Computed values

* P42/mnm CrO2(100) on P4/mbm Mo3B2(201), fit 3: r2SCAN+rVV10 separation work 3.68 J m⁻², smallest cross-interface atomic separation 1.44 Å, contact potential V$_c$ 1.59 eV
* P6/mmm TaB2(10-12) on Fm-3m CdF2(110), fit 2: r2SCAN+rVV10 (remark: this method failed a lab check: work of separation) separation work 2.15 J m⁻²
* R-3m YOF(01-12) on I4/mmm Bi2O2Se(101), fit 3: r2SCAN+rVV10 separation work 0.484 J m⁻², smallest cross-interface atomic separation 2.45 Å, interface dipole barrier -0.0775 eV
* R-3m PdCoO2(01-12) on P6/mmm HfB2(10-11): r2SCAN+rVV10 separation work 2.85 J m⁻², smallest cross-interface atomic separation 1.47 Å, contact potential V$_c$ 0.630 eV
* CoPt(001)/MgO(100) junction: r2SCAN+rVV10 (remark: this method failed a lab check: work of separation) separation work 0.978 J m⁻²
* Au(110)/NbTe$_4$(110) junction: r2SCAN+rVV10 separation work 0.885 J m⁻², smallest cross-interface atomic separation 2.59 Å, contact potential V$_c$ 1.09 eV